Computed values

Compound & Symmetry & Case & Method & Remark & Result \\
\hline
c-indium(III) oxide & - & point defect Si_In, charge +1, S6 symmetry, local vibrational mode: the 3rd highest of 3 found about its light atoms, mostly of atoms other than the defect's Si, 2-fold degenerate, in a phonon gap & r2SCAN meta-GGA & its lab check passed, but had no case like this; further local modes may be missing; may lie within the host's longitudinal optical band & mode frequency (harmonic) 269 cm-1; harmonic LVM frequency ω with ³⁰Si instead of ²⁸Si as the defect Si atom 269 cm-1 \\
β-Si3N4 & P63/m & Si on N's site next to Ti on Si's site, charge +3, Cs symmetry, local vibrational mode: the 2nd highest of 4, mostly of atoms other than the defect's Si, in a phonon gap & RPBE at r2SCAN's lattice & its lab check passed, but had no case like this & mode frequency (harmonic) 823 cm-1 \\
HfZrO4 & Pc & Y on Zr's site next to interstitial H, polar orthorhombic phase, Hf and Zr in alternate (001) planes, charge 0, C1 symmetry, local vibrational mode: the 2nd highest of 3, a bend or wag of H across its bond to O & PBEsol at r2SCAN's lattice & - & mode frequency (harmonic) 918 cm-1 \\
otherwise hydrogen-covered silicon (110) face & - & band of the rock of SiH2 bonded to Ge and Si (mixed with the rock of SiH3 bonded to Si; one mode per cell) at the reacting site after the step Si2H6(g) → Si2H5* + H* (at two bonded surface atoms (bare Ge and bare Ge)), 1.3 nm² cell & r2SCAN+rVV10 & the product may have lower forms; less sure, as it couples to atoms that were held & harmonic normal-mode frequency 326 cm-1; ν̃_harm with H replaced by ²H 238 cm-1 \\
IGZO & P2/m, monoclinic & point defect H_i, Ga and Zn ordered in rows, charge +1, C1 but nearly Cs symmetry, local vibrational mode: the 2nd highest of 3, a bend or wag of H across its bond to O & PBEsol at r2SCAN's lattice & - & mode frequency (harmonic) 843 cm-1 \\
α-quartz silicon dioxide & - & O_i–H_i center, charge 0, C1 symmetry, local vibrational mode: the 2nd highest of 2, a bend or wag of H across its bond to O, in a phonon gap & r2SCAN meta-GGA & its lab check passed, but had no case like this & mode frequency (harmonic) 990 cm-1; harmonic wavenumber after ¹⁶O → ¹⁸O isotopic substitution of the defect's oxygen 989 cm-1 \\
wurtzite GaN & P63mc & Mn on Ga's site next to interstitial H, charge 0, C3v symmetry, local vibrational mode: the 2nd highest of 3, a bend or wag of H across its bond to N, 2-fold degenerate & r2SCAN meta-GGA & may lie within the host's longitudinal optical band & mode frequency (harmonic) 760 cm-1 \\
diamond-cubic Ge & Fd-3m & interstitial O next to interstitial O, at the measured lattice, charge 0, Cs symmetry, local vibrational mode: the 2nd highest of 4, shared by the defect's O and O & RPBE & - & harmonic mode frequency ω (64-site supercell, Brillouin zone sampled at one point) 692 cm-1 \\
monoclinic hafnia & P21/c, monoclinic & Zr_Hf–Si_Hf center, charge 0, C1 symmetry, local vibrational mode: the highest of 2, mainly a stretch of O-Si & PBEsol at r2SCAN's lattice & its lab check passed, but had no case like this; the structure may be metastable in r2SCAN & mode frequency (harmonic) 905 cm-1 \\
wurtzite aluminum nitride & P63mc, hexagonal & H_i–Sc_Al center, charge -1, Cs symmetry, local vibrational mode: the highest of 3, mainly a stretch of Sc-H & PBEsol at r2SCAN's lattice & - & mode frequency (harmonic) 1704 cm-1 \\
gaseous ReF2 & - & name: rhenium difluoride & ωB97X-D3(BJ) & - & ω_harm (mode 1 of 4, numbered by increasing wavenumber) 121 cm-1; ω_harm (mode 2 of 4, numbered by increasing wavenumber) 121 cm-1; ω_harm (mode 3 of 4, numbered by increasing wavenumber) 620 cm-1; ω_harm (mode 4 of 4, numbered by increasing wavenumber) 635 cm-1 \\
4H-silicon carbide & - & Ge_Si–C_Si center, 4H polytype, charge 0, Cs symmetry, local vibrational mode: the 2nd highest of 4, mainly a stretch of C-C, in a phonon gap & r2SCAN meta-GGA & its lab check passed, but had no case like this & mode frequency (harmonic) 698 cm-1; harmonic wavenumber ν̃ with the defect's carbon-12 atom replaced by carbon-13 695 cm-1; harmonic vibrational frequency with carbon-13 substituted for carbon-12 at a neighboring site 1.66 Å from the defect's carbon atom 688 cm-1 \\
monoclinic zirconium dioxide & - & C_O–C_O center, charge -2, at a 4-fold site of O and a 3-fold site of O, C1 symmetry, local vibrational mode: the only one, mainly a stretch of C-C & r2SCAN meta-GGA & its lab check passed, but had no case like this & mode frequency (harmonic) 988 cm-1; harmonic LVM frequency ω of the doubly ¹³C-labeled defect (both ¹²C replaced) 950 cm-1 \\
corundum (aluminum oxide) & - & Y_Al–C_Al center, charge +1, C1 symmetry, local vibrational mode: the highest of 3 & RPBE at r2SCAN's lattice & its lab check passed, but had no case like this & mode frequency (harmonic) 1404 cm-1 \\
zinc blende SiGe & F-43m, cubic & point defect Si_i, an ordered alloy, charge 0, C1 symmetry, local vibrational mode: the 2nd highest of 4 & PBEsol at r2SCAN's lattice & - & harmonic mode frequency ω (64-site supercell, Brillouin zone sampled at one point) 434 cm-1 \\